formula  space group  case  theory  remark  result
cation-deficient rocksalt GaN with 12.5% Si and 4.17% compensating vacancies on the cation sublattice  -  fully relaxed Ga40Si6N48 supercell, one special quasi-random structure  r2SCAN+rVV10  -  volume per cation 18.22 Å³
wurtzite AlN co-doped with Ca (8.33% of cation sites) and Zr (8.33% of cation sites)  -  (0001) thin film under +2% biaxial strain, one quasirandom Al40Ca4Zr4N48 supercell  r2SCAN+rVV10  this method missed its lab check  high-frequency dielectric constant perpendicular to the c axis 4.72; electronic contribution-only relative permittivity ε∞,33, 3 ∥ c 4.93
Cu  Fm-3m  (3 -1 1) surface, unreconstructed, vicinal to (100)  r2SCAN+rVV10 on rescaled PBEsol geometries  not checked against measurements  electron work function 4.49 eV
an N vacancy near the interface of Si4O5N2 on Si(001)  -  1.7 Å into the amorphous Si4O5N2 from interface 1, at a site bonded to 3 Si  HISS  one site in one model; shallow levels aren't counted  thermodynamically stable charge state with the Fermi level at the Si valence band maximum 1 e; stable charge q with the Fermi energy at the bottom of the Si conduction band -1 e
w-AlN  -  V_Al, charge 0, spin 3/2, about C3v symmetry, nucleus: N with 4 Al at 1.88 to 1.90 Å, 2.94 Å from the atom with the most spin, mean of 6 alike  r2SCAN on HSE06 geometries  -  ¹⁴N nuclear quadrupole coupling constant 0.09 MHz; N↑ − N↓ in the atom's Voronoi cell 0.034 electrons
SiI3OCH(CH3)2 adsorbed on Si/Ti-terminated C54-TiSi2(131) (axes a < b < c)  -  -  optB88-vdW//rev-vdW-DF2  the same calculation in rev-vdW-DF2 missed its lab check on binding energies; an adsorbate has partly split; some starts fell apart, so it may be short-lived  harmonic Gibbs free energy of adsorption at 10 Pa and 200 °C -1.54 eV; harmonic Gibbs free energy of adsorption at 10 Pa and 300 °C -1.25 eV; harmonic Gibbs free energy of adsorption at 10 Pa and 400 °C -0.96 eV
[Zn(C3H4N2)(H2O)5]²⁺(aq)  -  octahedral, singlet, ligand bound by 1 ring N, protonated at ring N; ligand, in any protonation state: pyrazole  ωB97M-V/SMD//B3LYP-D4 with no outer waters  -  Wiberg bond order of the Zn–N(ring) bond 0.17; min. Zn–O(aqua) Wiberg bond order (WBO) 0.10; max. WBI(Zn–OH2) 0.11
NH2/NH-terminated β-Si3N4(0001) (6.0 and 6.0 nm⁻², respectively)  -  reaction N-H* + SiH3(NiPr2) → N-SiH2(NiPr2)* + H2 (first ligand exchange), 1.50 nm² supercell  r2SCAN+rVV10  this method missed its lab check on barriers; a higher saddle may lie on the way  reaction barrier with respect to the adsorbed initial state 1.45 eV; transition state energy ETS referenced to the non-interacting reactants 0.89 eV; reverse barrier from the adsorbed products 1.92 eV; overall barrier for reaction and desorption, taken as the largest uphill energy difference from any earlier to any later state 1.45 eV
SrHfO3 perovskite (1 Ca_Hf + 1 O vacancy per 8 f.u.)  -  lowest-energy config. found, stress = 0, SG P1, pseudocubic a ≤ b ≤ c, single domain, 0 K, const. strain  r2SCAN+rVV10 with PBEsol's Born charges and ε∞  this method missed its lab check  static relative permittivity εr (lowest principal value) 23.9; second-largest principal static dielectric constant 27.7; max. principal static k-value 33.5
a free-standing (001) film of 4 cation layers cut from polar orthorhombic (Pca21) ZrO2  -  polar axis c, with 1 × (OH⁻ added on the positive face and H⁺ added on the negative face) per 27 Å² cell  LDA on r2SCAN+rVV10 geometries  not checked against measurements; sensitive to the arrangement of H  vacuum level on the side the polarization points toward minus that on the opposite side -0.02 eV
isolated Ru adatom on Mo(110) whose top layer contains Ta at a fraction of 1/4  -  -  transition-state theory on r2SCAN+rVV10  not checked against measurements; the added element's arrangement is assumed  Γ_hop per path in the easiest direction at 25 °C 0.0035 s⁻¹; Γ_hop per path in the easiest direction at 100 °C 3.2 s⁻¹; Γ_hop per path in the easiest direction at 250 °C 7600 s⁻¹; Γ_hop per path in the easiest direction at 400 °C 560000 s⁻¹
single gas-phase pair of neutral P and Rh atoms  -  most stable electronic state found, plus sign indicates excess positive charge on the Rh side  scalar-relativistic r2SCAN  -  electric dipole moment at an internuclear distance of 1.1 Å 2.45 D; electric dipole moment at an internuclear distance of 1.2 Å -0.46 D; electric dipole moment at an internuclear distance of 1.3 Å 0.10 D; electric dipole moment at an internuclear distance of 1.4 Å -0.59 D; electric dipole moment at an internuclear distance of 1.5 Å -0.21 D; electric dipole moment at an internuclear distance of 1.6 Å 0.09 D
α-Al2O3  -  Mg_Al–H_i complex, charge state 0, C1 symmetry  HSE06 at r2SCAN's lattice  -  H-O bond distance at the defect site 0.993 Å; H...O separation between the hydrogen of the defect and the closest acceptor it points towards 1.718 Å
gas-phase reaction ZrPhCl3 → ZrCl3 + Ph  -  -  ωB97M-V//PBE0-D3(BJ) in PySCF  not checked against measurements  enthalpy of bond dissociation at 298 K 331.5 kJ mol⁻¹
amorphous phase of InGaZnO4 (270 K/ps quench)  -  O atom (bonded to 3 In; 3.48 Å from the defect) at an O vacancy (charge +2; the missing O was bonded to 3 In and 1 Ga; nearest metals In at 2.0 Å, In at 2.2 Å, Ga at 2.8 Å, In at 2.8 Å and In at 3.5 Å)  HSE06 on r2SCAN geometries  such values missed their lab check; a learned potential made the glass; the structure isn't a minimum in HSE06; includes a lasting rearrangement of the glass  electric quadrupole coupling constant C_Q of the O-17 nucleus 4.20 MHz
gas-phase dissociative electron attachment e⁻ + CoCl2(OMe2) → CoCl2⁻ + Me2O  -  -  PBE0-D3(BJ)//ωB97X-D3(BJ)  not checked against measurements  thermodynamic energy threshold E_thr at 0 K -1.57 eV
In2O3 (Ia-3) with Zr on 3.12% of the In sites (9.5×10²⁰ cm⁻³)  -  periodic array of neutral dopants, site beside 6 O, at the undoped r2SCAN lattice, site symmetry 2, no spin-orbit coupling  r²SCAN  not checked against measurements; another form is close in energy, and other methods may prefer it  no. of mobile electrons per dopant atom 1
(100)-oriented HfF4 surface  -  reaction Hf* + 4 F* + 3 Hhfac(g) → Hf vacancy + HfF(hfac)3(g) + 3 HF(g) at a top Hf atom (originally bonded to 6 F), 1.52 nm² surface cell  ωB97M-V//r2SCAN+rVV10  r2SCAN+rVV10 missed its lab check on which materials etch  energy of the overall reaction per atom removed 2.92 eV
model native oxide of Cu: Cu2O(100), bridging OH coverage 5.6 per nm²  -  reaction Ru(tmm)(CO)3 → Ru(tmm)(CO)2* + CO (Ru(tmm)(CO)3 = tricarbonyl(trimethylenemethane)ruthenium) at a full inhibitor layer of aniline (bound by aniline + OH* → C6H6N* + H2O; 4.2 per nm²), less one molecule per cell,, 1.43 nm² supercell, gas pressure 10 Pa  transition-state theory on r2SCAN+rVV10  not checked against measurements; with estimated vibrations  Arrhenius-form activation energy for release of the gaseous product from the surface at 250 °C 0.38 eV; log10 of the frequency factor for desorption of the gaseous product in s⁻¹ at 250 °C 15.8; lg(k_des/s⁻¹) for gaseous product desorption, T = 250 °C 12.1
α-quartz SiO2(10-10) with 7.6 vicinal silanols per nm²  -  C atom (in C3H9Si; bonded to 3 H and Si; one of 3 alike) of the adsorbed product of the step O-H* + SiMe3(NMe2) → O-SiMe3* + HNMe2, coverage 0.76 per nm²  PBEsol ΔSCF on r2SCAN+rVV10 geometries  its lab check passed, but had no case like this; the product may have lower forms  C 1s core ionization energy (relative to the vacuum level of the surface with no adsorbate, calibrated using one experimental peak) 289.51 eV
non-crystalline HfO2 with 6.7 surface OH groups per square nanometer  -  reaction HfCl4 → HfCl3* + Cl* at a full inhibitor layer of trimethoxy(propyl)silane (bound by Si(nPr)(OMe)3 + H* → SiC5H13O2* + CH4O; 2.5 per nm²), less one molecule per cell,, 1.19 nm² supercell, gas pressure 10 Pa  transition-state theory on ωB97M-V//r2SCAN+rVV10  not checked against measurements; from a constrained structure, not a true saddle; one patch of a glass that a learned potential made; with estimated vibrations  log10 k_fwd (k_fwd in s⁻¹, adsorbed reactant) at 250 °C 5.6
the aqueous conversion of [Sr(SO4)(H2O)7] (capped square antiprismatic, singlet, ligand bound by 2 sulfuryl O) to [Sr(SO4)(H2O)6] (dodecahedral, singlet, ligand bound by 2 sulfuryl O)  -  balanced by liquid water; ligand, in any protonation state: sulfate  ωB97M-V/SMD//B3LYP-D4 with 12 explicit outer waters and a learned potential's vibrations  not checked against measurements; unsure by about 10 kJ/mol  standard Gibbs energy change (ΔG°, 25 °C) 28.0 kJ mol⁻¹
cubic SrTiO3  Pm-3m, cubic  Si_Ti, μi = μi(pure element) for every species  rev-vdW-DF2 with HSE06 band edges  not checked against measurements  formation energy with the Fermi level at midgap 1.81 eV; thermodynamically stable charge state at EF = E_VBM + Eg/2 0.00 e
CO adsorbed on Ni-terminated δ-Ni2Si(100) (axes b < a < c)  -  surface cell area 1.05 nm²  RPBE//rev-vdW-DF2  not checked against measurements  E_ads per adsorbate at 1.0 nm⁻² (average, negative = bound) -1.50 eV; E_ads per adsorbate at 3.8 nm⁻² (average, negative = bound) -1.51 eV; E_ads per adsorbate at 5.7 nm⁻² (average, negative = bound) -1.37 eV; E_ads per adsorbate at 7.6 nm⁻² (average, negative = bound) -1.29 eV; E_ads per adsorbate at 8.6 nm⁻² (average, negative = bound) -1.09 eV; E_ads per adsorbate at 9.6 nm⁻² (average, negative = bound) -0.93 eV
polar orthorhombic (Pca21) ZrO2 with La on 12.5% of the cation sites and Ta on 12.5% of the cation sites  -  stress-free, one quasi-random Zr24La4Ta4O64 cell  r2SCAN+rVV10  the polar phase is strongly distorted  effective coordination number of La 7.2; mean bond length at La sites 2.401 Å; effective coordination number of Zr 6.3; mean bond length at Zr sites 2.142 Å; effective coordination number of Ta 5.5; mean bond length at Ta sites 1.980 Å
polar orthorhombic (Pca21) ZrO2 with Y on 6.25% of the cation sites and Nb on 6.25% of the cation sites  -  (001) film at -2% biaxial strain, one quasi-random Zr28Y2Nb2O64 cell, uniform polarization reversal through the tetragonal structure  GGA-PBEsol  the same calculation in r2SCAN+rVV10 missed its lab check; real films switch at far lower fields  Ec,int from the path's maximum slope, forward direction 9.5 MV/cm; backward intrinsic coercive field (maximum-slope estimate from the switching path) 9.5 MV/cm
Si(nPr)Cl3 adsorbed on 4H-SiC(0001), with one OH on each top Si atom  -  coverage 1.02 per nm², intact  r2SCAN+rVV10  an idealized termination  net atoms-in-molecules (Bader) charge on the adsorbate 0.02 e; VL shift upon adsorption 0.19 eV
adsorbate-free Ru(0001) surface  -  ordered monolayer of the carboxylic acid C13H10O2 (R-COOH → RCOO* + ½ H2, R = biphenyl-4-yl), coverage 4.54 molecules nm⁻², 2 per surface cell  optB88-vdW on rev-vdW-DF2 geometries  not checked against measurements  reaction energy per molecule relative to the uncoated surface and gas-phase molecules (negative = favorable) -2.35 eV
SiHCl3 adsorbed on a bare CoSi2(111) slab with a Si-Co-Si surface trilayer  -  adsorbed without dissociation, 0.91/nm²  vdW-DF2  not checked against measurements; at best metastable, as a reacted form is lower in r2SCAN+rVV10  adsorption energy, negative when adsorption is favourable -0.37 eV
amorphous In-Ga-Zn oxide (In:Ga:Zn = 1:1:2)  -  O atom (of a hydroxyl; neighbours In at 2.08 Å (which has 5 O), In at 2.28 Å (4 O), Zn at 2.29 Å (5 O); H at 0.986 Å; 0.99 Å from the defect) at interstitial H (charge -1; as a hydroxyl; nearest metals Zn at 2.3 Å, In at 2.5 Å, In at 2.8 Å, Zn at 2.8 Å and Ga at 3.1 Å)  r²SCAN  not checked against measurements; a learned potential made the glass; it may ionize in a larger cell; metals trap two of the electrons, and in HSE06 such forms are almost never as stable as charge +1; includes a lasting rearrangement of the glass; without the cell's charged background, about 0.2 eV higher per unit of positive charge; with the core hole its sign may differ  O 1s BE shift (initial state only) vs. mean O BE of the defect-free film 0.90 eV; initial-state O 1s core-level binding energy shift relative to the same atom in the defect-free structure 1.33 eV
Al3Sc  Pm-3m, cubic  (100) face, outer planes as cut: AlSc/Al2/AlSc/Al2 at depths of 0.0/2.0/4.1/6.1 Å  optB88-vdW//rev-vdW-DF2  not checked against measurements  electron work function 3.90 eV
vapor-phase elimination of atomic F from SiHFClI to give SiHClI  -  -  r2SCAN-D4//ωB97X-D3(BJ)  not checked against measurements  bond dissociation energy D_0 6.31 eV